First-principles data

DFT-HSE06 predicts that Ta<sub>2</sub>VCo<sub>2</sub>Ru (C2/m) has a DOS within ~0.2 eV of E<sub>F</sub> of 0.673 states/eV per atom, a G<sub>VRH</sub> of 109.3 GPa, an aggregate Young's modulus Y (VRH) of 288.3 GPa, a ν<sub>VRH</sub> of 0.319, a longitudinal acoustic velocity (polycrystalline average) of 5.643 km s⁻¹ and a shear sound speed (polycrystalline) of 2.911 km s⁻¹. DFT-PBEsol predicts that ordered In<sub>0.25</sub>Ga<sub>0.75</sub>P<sub>0.5</sub>Sb<sub>0.5</sub> (Pm) (-3% uniaxial strain along [100]) has a DOS within ~0.2 eV of E<sub>F</sub> of 0.068 states/eV per atom, an E<sub>strain</sub> of 8.627 meV per atom and a uniaxial stress (tension positive) of -3.627 GPa.